Calculations on WMo2Cl12 (space group P-31m) with r²SCAN+U+rVV10 shifted to the HSE06 gap yield a refractive index at 589 nm (E ⊥ c) of 2.68 and a n_c(589 nm) of 2.38.
With r²SCAN+rVV10 shifted to the HSE06 gap, we obtain for C14H15AlBCl4NO2 (space group P-1) a real part of the refractive index at 589 nm with the electric field 34° off the b axis of 1.57, a principal refractive index at 589 nm (27° from a) of 1.80 and a refractive index (589 nm, 34° from c) of 1.91.
Calculations on Sr2PdTiO6 (space group I4/m) with r²SCAN shifted to the HSE06 gap yield a refractive index at 589 nm (E ⊥ c) of 2.76 and a n_c(589 nm) of 2.70.
Calculations on Ba3MgNp2O9 (space group P-3m1) with r²SCAN shifted to the HSE06 gap yield a refractive index at 589 nm (E ⊥ c) of 2.10 and a n_c(589 nm) of 2.12.
Calculations on C10H11BrO (space group P21) with r²SCAN+rVV10 shifted to the HSE06 gap yield a refractive index (589 nm, 13° from c) of 1.76, an index of refraction along b at a wavelength of 589 nm of 1.79 and a principal refractive index at 589 nm (25° from a) of 1.83.
Calculations on C15H20ClNO3 (space group P-1) with r²SCAN+rVV10 shifted to the HSE06 gap yield a real part of the refractive index at 589 nm with the electric field 37° off the b axis of 1.60, a refractive index (589 nm, 15° from c) of 1.80 and a principal refractive index at 589 nm (51° from a) of 1.84.
Calculations on lanthanum fluoride (LaF3) (space group Pnma) with r²SCAN shifted to the HSE06 gap yield a refractive index n along [100] at λ = 589 nm of 1.59, an index of refraction along b at a wavelength of 589 nm of 1.58 and a n_c(589 nm) of 1.56. When LaF3 (P-3c1) is measured, the refractive index is 1.6166 (at 435.83 nm, in the basal plane). When LaF3 (hexagonal, P-3c1) is measured, the refractive index is 1.599 (single crystal, at 589 nm, along c, 298 K).
Calculations on C6H3CsN2O6 (space group P-1) with r²SCAN+rVV10 shifted to the HSE06 gap yield a refractive index n for 589 nm light polarised nearly normal to the b–c plane of 1.54, a real part of the refractive index at 589 nm with the electric field 26° off the b axis of 2.08 and a refractive index (589 nm, 28° from c) of 2.98.
With r²SCAN+rVV10 shifted to the HSE06 gap, we obtain for TlIrH2Cl8 (space group P-1) an index of refraction along b at a wavelength of 589 nm of 2.01, a principal refractive index at 589 nm (6° from a) of 2.11 and an index of refraction at 589 nm almost perpendicular to the ab-plane of 2.80.
Calculations on LiSr2TcN4 (space group P21/m) with r²SCAN shifted to the HSE06 gap yield an index of refraction along b at a wavelength of 589 nm of 2.58, a principal refractive index at 589 nm (16° from a) of 2.68 and a refractive index (589 nm, 32° from c) of 2.68.
With r²SCAN shifted to the HSE06 gap, we obtain for Li2PbSiSe4 (space group Cm) a refractive index (589 nm, 56° from c) of 2.97, a principal refractive index at 589 nm (16° from a) of 3.04 and an index of refraction along b at a wavelength of 589 nm of 3.10.
Calculations on UCl3·6H2O (space group P2/c) with r²SCAN+rVV10 shifted to the HSE06 gap yield a n_c(589 nm) of 1.62, a n(589 nm) for E ⊥ bc of 1.65 and an index of refraction along b at a wavelength of 589 nm of 1.65.
With r²SCAN+rVV10 shifted to the HSE06 gap, we obtain for Ag2RuO2F4 (space group C2/m) an index of refraction along b at a wavelength of 589 nm of 2.11, a principal refractive index at 589 nm (10° from a) of 2.35 and an index of refraction at 589 nm almost perpendicular to the ab-plane of 6.23.
Calculations on Na3Pm2TmSe6 (space group C2/m) with r²SCAN+rVV10 shifted to the HSE06 gap yield a RI (λ = 589 nm, ⊥ ab plane) of 2.42, an index of refraction along b at a wavelength of 589 nm of 2.61 and a refractive index n along [100] at λ = 589 nm of 2.61.
With r²SCAN+rVV10 shifted to the HSE06 gap, we obtain for K2HgReCl8 (space group P2/m) a refractive index (589 nm, 30° from c) of 1.78, an index of refraction along b at a wavelength of 589 nm of 1.86 and a principal refractive index at 589 nm (36° from a) of 1.89.
With r²SCAN shifted to the HSE06 gap, we obtain for YScSi2O7 (space group C2) a refractive index (589 nm, 4° from c) of 1.72, an index of refraction along b at a wavelength of 589 nm of 1.77 and a refractive index n for 589 nm light polarised nearly normal to the b–c plane of 1.78.
Calculations on YCuSe2 (space group C2/m) with r²SCAN shifted to the HSE06 gap yield a refractive index (589 nm, 9° from c) of 3.10, an index of refraction along b at a wavelength of 589 nm of 3.17 and a refractive index n for 589 nm light polarised nearly normal to the b–c plane of 3.29.
With r²SCAN+rVV10 shifted to the HSE06 gap, we obtain for C14H14O4 (space group P21) a refractive index (589 nm, 33° from c) of 1.63, an index of refraction along b at a wavelength of 589 nm of 1.69 and a principal refractive index at 589 nm (36° from a) of 1.79.
With r²SCAN shifted to the HSE06 gap, we obtain for K3TeF7 (space group Cm) a refractive index n for 589 nm light polarised nearly normal to the b–c plane of 1.52, an index of refraction along b at a wavelength of 589 nm of 1.53 and a refractive index (589 nm, 3° from c) of 1.53.
With r²SCAN+rVV10 shifted to the HSE06 gap, we obtain for Rb2NaSrCl5 (space group Cmc21) a refractive index n along [100] at λ = 589 nm of 1.62, an index of refraction along b at a wavelength of 589 nm of 1.62 and a n_c(589 nm) of 1.61.
With r²SCAN+rVV10 shifted to the HSE06 gap, we obtain for CsAgUS3 (space group Cmcm) a refractive index n along [100] at λ = 589 nm of 2.55, an index of refraction along b at a wavelength of 589 nm of 2.17 and a n_c(589 nm) of 2.63.
Calculations on Zn(H2PO4)2·2H2O (space group P21/c) with r²SCAN+rVV10 shifted to the HSE06 gap yield a n(589 nm) for E ⊥ bc of 1.55, an index of refraction along b at a wavelength of 589 nm of 1.58 and a n_c(589 nm) of 1.60.
Calculations on CaAgBiSe3 (space group P21/m) with r²SCAN+rVV10 shifted to the HSE06 gap yield a principal refractive index at 589 nm (39° from a) of 3.59, an index of refraction along b at a wavelength of 589 nm of 3.78 and a refractive index (589 nm, 26° from c) of 3.96.
Calculations on Sr2GaRhO5 (space group Cmc21) with r²SCAN shifted to the HSE06 gap yield a refractive index n along [100] at λ = 589 nm of 2.33, an index of refraction along b at a wavelength of 589 nm of 2.21 and a n_c(589 nm) of 2.08.
Calculations on In(TeO3)F (space group P21/c) with r²SCAN+rVV10 shifted to the HSE06 gap yield a principal refractive index at 589 nm (18° from a) of 1.88, an index of refraction along b at a wavelength of 589 nm of 2.01 and a refractive index (589 nm, 16° from c) of 2.04.
With r²SCAN+rVV10 shifted to the HSE06 gap, we obtain for C29H35NO6 (space group P1) a real part of the refractive index at 589 nm with the electric field 42° off the b axis of 1.63, a principal refractive index at 589 nm (48° from a) of 1.76 and a refractive index (589 nm, 22° from c) of 1.80.
Calculations on Cs2Li2P2S6 (space group C2/m) with r²SCAN+rVV10 shifted to the HSE06 gap yield a refractive index (589 nm, 33° from c) of 2.01, a principal refractive index at 589 nm (42° from a) of 2.05 and an index of refraction along b at a wavelength of 589 nm of 2.11.
With r²SCAN shifted to the HSE06 gap, we obtain for Ca3Mn2N4 (space group Pnna) a refractive index n along [100] at λ = 589 nm of 2.76, an index of refraction along b at a wavelength of 589 nm of 2.73 and a n_c(589 nm) of 2.66.
Calculations on In2SeS (space group R3m) with r²SCAN+rVV10 shifted to the HSE06 gap yield a refractive index at 589 nm (E ⊥ c) of 4.35 and a n_c(589 nm) of 5.29.
Calculations on CsSrVF6 (space group Imma) with r²SCAN+U shifted to the HSE06 gap yield a refractive index n along [100] at λ = 589 nm of 1.46, an index of refraction along b at a wavelength of 589 nm of 1.50 and a n_c(589 nm) of 1.50.
Calculations on MgCd4S5 (space group R3m) with r²SCAN+rVV10 shifted to the HSE06 gap yield a refractive index at 589 nm (E ⊥ c) of 2.38 and a n_c(589 nm) of 2.37.
Calculations on LiScPu2O8 (space group Cmmm) with r²SCAN shifted to the HSE06 gap yield a refractive index n along [100] at λ = 589 nm of 2.46, an index of refraction along b at a wavelength of 589 nm of 2.10 and a n_c(589 nm) of 4.35.